[PBEsol] SrNi4P2 (Cmmm, No. 65): mean density of states in a window of roughly ±0.2 eV centred on E_F = 0.826 states/eV per atom, G_VRH = 38.89 GPa, Hill Young's modulus E_H = 101.8 GPa, ν_VRH = 0.309, polycrystalline longitudinal sound velocity = 4.729 km/s, transverse sound velocity v_t of the polycrystalline aggregate = 2.486 km/s
[r2SCAN] half-Heusler TbPtSb(110) slab, 4.6 Å film (remark: doubtful: the cell isn't fully relaxed): mean density of states in a window of roughly ±0.2 eV centred on E_F = 1.920 states/eV per atom, electron spin polarization in an energy window around E_F = -89.99 %, maximum site-projected spin moment = 5.850 μB
[LDA] CaMgAu2(11-20) slab (R-3m, No. 166), 4.7 Å film: mean density of states in a window of roughly ±0.2 eV centred on E_F = 0.450 states/eV per atom
[PBEsol] Sc4HfAl2(0001) slab (R-3m, No. 166), 7.3 Å film: mean density of states in a window of roughly ±0.2 eV centred on E_F = 1.620 states/eV per atom
[HSE06] Ta4Mo(100) slab (I4/m, No. 87), 18.2 Å film: mean density of states in a window of roughly ±0.2 eV centred on E_F = 0.769 states/eV per atom
[SOGGA] Ti2MoGe2 (P4/mbm), (101) surface, 12.3 Å film: mean density of states in a window of roughly ±0.2 eV centred on E_F = 0.653 states/eV per atom
[r2SCAN+D3(BJ)] PdZrWSe6 (Cm, No. 8): mean density of states in a window of roughly ±0.2 eV centred on E_F = 0.205 states/eV per atom
[PBEsol] Ba4Au3(10-11) slab (R-3m, No. 166), 9.4 Å film: mean density of states in a window of roughly ±0.2 eV centred on E_F = 0.974 states/eV per atom
[HSE06] Sc3NiZn2 (P4/mmm, No. 123): mean density of states in a window of roughly ±0.2 eV centred on E_F = 0.534 states/eV per atom
[PBEsol] W6Mo (I4/mmm, No. 139): mean density of states in a window of roughly ±0.2 eV centred on E_F = 0.501 states/eV per atom
[OFR2] Sr3Au2Ge2, film, in (001) orientation,, about 14 Å thick (on the ordered crystal's own axes), with Ba for the outermost Sr: mean density of states in a window of roughly ±0.2 eV centred on E_F = 0.881 states/eV per atom
[HSE06] YScCu(100) slab (P4/nmm, No. 129), 11.1 Å film: mean density of states in a window of roughly ±0.2 eV centred on E_F = 0.596 states/eV per atom
[r2SCAN+rVV10] Nb2MnSi2(100) slab (P4/mbm, No. 127), 6.3 Å film (remark: not the ground state): mean density of states in a window of roughly ±0.2 eV centred on E_F = 0.686 states/eV per atom, electron spin polarization in an energy window around E_F = -24.32 %, maximum site-projected spin moment = 3.670 μB
[r2SCAN+SOC] Pd3S(100) slab (Cmcm, No. 63), 14.6 Å film: mean density of states in a window of roughly ±0.2 eV centred on E_F = 0.432 states/eV per atom
[r2SCAN] IrIn3(010) slab (Pnma, No. 62), 12.5 Å film: mean density of states in a window of roughly ±0.2 eV centred on E_F = 0.588 states/eV per atom
[PBEsol] TiFeP (P-62m), (10-10) surface, 10.2 Å film: mean density of states in a window of roughly ±0.2 eV centred on E_F = 0.828 states/eV per atom, electron spin polarization in an energy window around E_F = -7.08 %, maximum site-projected spin moment = 2.004 μB
[MS-PBEl] CsCl-type neptunium monoarsenide: mean density of states in a window of roughly ±0.2 eV centred on E_F = 2.198 states/eV per atom, avg. Fermi velocity v_F = 1.217 10⁵ m/s, electron spin polarization in an energy window around E_F = 95.79 %, maximum site-projected spin moment = 3.833 μB [measured: NpAs (NaCl type, Fm-3m): ordered moment 2.5 μB (single crystal, for Np, field-induced ferromagnetic state at 50 kOe, neutron diffraction)]
[PBEsol] MgYTl, film, in (10-10) orientation,, about 13 Å thick, with Au for the outermost Tl: mean density of states in a window of roughly ±0.2 eV centred on E_F = 0.482 states/eV per atom
[PBEsol] Co3Cu5 (R-3m), (11-20) surface, 6.2 Å film: mean density of states in a window of roughly ±0.2 eV centred on E_F = 0.837 states/eV per atom, maximum site-projected spin moment = 1.840 μB
[HSE06] Nb8Au(100) slab (I4/mmm, No. 139), 9.7 Å film: mean density of states in a window of roughly ±0.2 eV centred on E_F = 0.912 states/eV per atom
[MS0] MgCoB (P4/nmm, No. 129): mean density of states in a window of roughly ±0.2 eV centred on E_F = 0.223 states/eV per atom
[HSE06] Zr3Ti2Zn, film, in (110) orientation,, about 9 Å thick, with Hf for the outermost Ti: mean density of states in a window of roughly ±0.2 eV centred on E_F = 0.651 states/eV per atom, electron spin polarization in an energy window around E_F = -10.77 %, maximum site-projected spin moment = 0.546 μB
[PBEsol] Pt4ZnAl3(100) slab (I4/mmm, No. 139), 4.0 Å film (remark: doubtful): mean density of states in a window of roughly ±0.2 eV centred on E_F = 0.492 states/eV per atom
[r2SCAN] ZrBi (P4/nmm), (100) surface, 11.9 Å film: mean density of states in a window of roughly ±0.2 eV centred on E_F = 0.545 states/eV per atom
[PBEsol] HfAuCuZn(110) slab (F-43m, No. 216), 4.5 Å film: mean density of states in a window of roughly ±0.2 eV centred on E_F = 0.604 states/eV per atom
[LDA] Rh, (0001) film, about 13 Å thick, with Pd for the outermost Rh: mean density of states in a window of roughly ±0.2 eV centred on E_F = 1.737 states/eV per atom
[r2SCAN+SOC] NbV4W5(110) slab (P4/mmm, No. 123), 4.4 Å film: mean density of states in a window of roughly ±0.2 eV centred on E_F = 1.323 states/eV per atom
[r2SCAN] Co3Ga2Al2 (R-3m), (0001) surface, 12.8 Å film: mean density of states in a window of roughly ±0.2 eV centred on E_F = 0.738 states/eV per atom
[PBEsol] Ba4PdCuZn2(11-20) slab (P-6m2, No. 187), 8.9 Å film (remark: doubtful): mean density of states in a window of roughly ±0.2 eV centred on E_F = 0.877 states/eV per atom
[r2SCAN+SOC] IrPd2Te6(10-10) slab (P-31m, No. 162), 6.2 Å film: mean density of states in a window of roughly ±0.2 eV centred on E_F = 0.753 states/eV per atom
[HSE06] MoCrC (P3m1, No. 156): mean density of states in a window of roughly ±0.2 eV centred on E_F = 0.457 states/eV per atom, avg. Fermi velocity v_F = 5.881 10⁵ m/s
[optB86b-vdW] LaZrPd2Sb2 (P-3m1, No. 164): mean density of states in a window of roughly ±0.2 eV centred on E_F = 0.553 states/eV per atom